compound; system; theory; remark; result
free-standing ZrO2 slab (parent phase: tetragonal P42/nmc, orientation: (112), cation layers: 8); bare surfaces, 2 × 1 lateral supercell, indices for lattice parameters 3.6, 3.6 and 5.2 Å; r²SCAN+rVV10; "not checked against measurements; it may have no barrier to the lower form; only metastable; the k-mesh can miss a band edge"; "E_vac − E_VBM averaged over both surfaces 6.32 eV; mean electron affinity of the two faces 2.38 eV; calculated band gap (counting any surface states) 3.94 eV"
a free-standing (111) film of 5 cation layers cut from polar orthorhombic (Pca21) HfO2; polar axis c, with 4 H2O taken up on each face and 1 × (H⁺ taken off on the positive face and H⁺ added on the negative face) per 45 Å² cell; r²SCAN+rVV10; "not checked against measurements; some molecules are loosely bound and turn easily; sensitive to the arrangement of H; the k-mesh can miss a band edge"; "IP of the P+ surface 6.16 eV; ionisation potential at the negatively polarised face 5.16 eV"
a free-standing (-101) film of 8 cation layers cut from monoclinic (P21/c) Hf0.5Zr0.5O2; Hf and Zr in alternate planes, with 1 × (3 O replaced by 2 N) on each face per 35 Å² cell; r²SCAN+rVV10; "the same calculation in HSE06 missed its lab check; the k-mesh can miss a band edge"; average bulk-referenced IP of the two surfaces 6.97 eV
free-standing SnO2 in the rutile structure (P42/mnm, (100) slab, thickness = 6 cation layers); 2×1 cell, with 1 × (O replaced by 2 Cl) on each face per 30 Å² cell; one-shot HSE06 on r²SCAN+rVV10 orbitals and geometries; "not checked against measurements; the k-mesh can miss a band edge"; E_vac − E_VBM averaged over both surfaces 8.62 eV
a free-standing (100) film of 8 cation layers cut from body-centred tetragonal (P42/mnm) ZnO; indexed on a 5.5 × 5.5 × 3.3 Å cell, bare; r²SCAN+rVV10; "not checked against measurements; the k-mesh can miss a band edge"; "E_vac − E_VBM averaged over both surfaces 5.84 eV; mean electron affinity of the two faces 4.72 eV; calculated band gap (counting any surface states) 1.12 eV"
a free-standing (100) film of 3 cation layers cut from body-centred tetragonal (P42/mnm) AlN; indexed on a 5.3 × 5.3 × 3.1 Å cell, bare; one-shot HSE06 on r²SCAN+rVV10 orbitals and geometries; "not checked against measurements; the k-mesh can miss a band edge"; "E_vac − E_VBM averaged over both surfaces 6.33 eV; mean electron affinity of the two faces 2.01 eV; calculated band gap (counting any surface states) 4.32 eV"
unsupported 6-cation-layer (100) slab cleaved from ferroelectric o-ZrO2 (Pca21); gadolinium substituted for zirconium in the second cation layer, 2 Gd and 1 oxygen vacancy per 51 Å² (1×2) cell, bare surfaces, polar axis along c; one-shot HSE06 on r²SCAN+rVV10 orbitals and geometries; "not checked against measurements; the doped film is only metastable; the k-mesh can miss a band edge; 4f levels left out"; "IP (surface near the dopants) 7.94 eV; ionisation energy of the far face 8.34 eV; electron affinity of the surface near the dopants 2.95 eV; EEA at the face opposite the dopant side 3.35 eV; calculated band gap (counting any surface states) 4.99 eV"
a free-standing (101) film of 6 cation layers cut from rutile (P42/mnm) GeO2; 2×1 cell, with 1 H2O taken up on each face per 46 Å² cell; r²SCAN+rVV10; "the same calculation in HSE06 missed its lab check; sensitive to the arrangement of H; the k-mesh can miss a band edge"; average bulk-referenced IP of the two surfaces 7.86 eV
C2/m β-Ga2O3 as a free-standing (100) film of 6 cation layers; indices based on a 12.2 × 3.0 × 5.8 Å unit cell, 2×1 supercell, coverage of 2 HCl per 35 Å² on each side; r²SCAN+rVV10; "not checked against measurements; sensitive to the arrangement of H; the k-mesh can miss a band edge"; "E_vac − E_VBM averaged over both surfaces 7.65 eV; mean electron affinity of the two faces 4.69 eV; calculated band gap (counting any surface states) 2.96 eV"
free-standing Hf0.5Zr0.5O2 slab (parent phase: tetragonal P42/nmc, orientation: (101), cation layers: 6); indexed on a 3.6 × 3.6 × 5.2 Å cell, Hf and Zr in alternate planes, bare, doped with 1 Ti for Hf per 45 Å² cell, dopants in the middle layers; one-shot HSE06 on r²SCAN+rVV10 orbitals and geometries; "not checked against measurements; the k-mesh can miss a band edge"; "E_vac − E_VBM averaged over both surfaces 7.89 eV; mean electron affinity of the two faces 2.66 eV; calculated band gap (counting any surface states) 5.23 eV"
isolated slab of 8 cation layers cleaved from bulk Fm-3m fluorite CeO2 parallel to (110); NH3 adsorbed on both faces, 1 per 42 Å² on each; one-shot HSE06 on r²SCAN+rVV10 orbitals and geometries; "this method missed its lab check; sensitive to the arrangement of H; the k-mesh can miss a band edge"; average bulk-referenced IP of the two surfaces 5.42 eV